chalcopyrite silver gallium ditelluride, Ni dopant on an Ag site, sublattice concentration 1/8 | HSEsol | net spin magnetisation per cell 1 Bohr magnetons | largest atomic spin magnetic moment 0.916 Bohr magnetons
trigonal BaTiP2S8 [P-3, trigonal], neutral Cu interstitial defect, simulation box of 36 atoms | DFT (PBEsol) (remark: doubtful: the moment doesn't fit the electron count, so bands are partly filled on this k-mesh) | net spin magnetisation per cell 0.838 Bohr magnetons | largest atomic spin magnetic moment 0.188 Bohr magnetons